First-principles data

Crystal & System & Method & Remark & ΔE_bulk of the parent phase relative to the m-phase (P21/c) [meV per cation] \\
\hline
freestanding (100)-oriented tetragonal Hf0.5Zr0.5O2 (P42/nmc) thin film with a thickness of 8 cation layers & 3.6 × 3.6 × 5.2 Å cell setting, Hf/Zr ordered in alternate layers, 3 excess O bound as peroxide per 37 Å² of each surface & PBEsol on r2SCAN+rVV10 geometries & not checked against measurements & 106.7 \\
free-standing rhombohedral (R3) HfO2(111) slab with 5 cation layers & Miller indices referred to the 5.1 × 5.1 × 5.1 Å cell, 1 HF per face per 44 Å² surface cell, face labels follow the polarization of the film as cut & one-shot HSE06 on r2SCAN+rVV10 orbitals and geometries & not checked against measurements & 211.0 \\